First-principles data

Q: What does DFT (r2SCAN) give for Tl4SiO4 (thallium(I) orthosilicate) in #147?
A: The volume is 20.8 Å³ per atom.

Q: What does DFT (r2SCAN) give for lithium americium zirconium nitride (Li4AmZrN4) in #164?
A: The volume is 10.8 Å³ per atom.